DFT results

We ran PET-OMat-S (machine-learned potential) on SnSi5C6 in P3m1 and found that its shear modulus (Hill average) is 156.2 GPa, its Young's modulus (Hill average) is 365.0 GPa, its elastic constant C11 is 400.8 GPa, its elastic constant C12 is 88.02 GPa, its elastic constant C13 is 48.87 GPa and its elastic constant C33 is 479.8 GPa.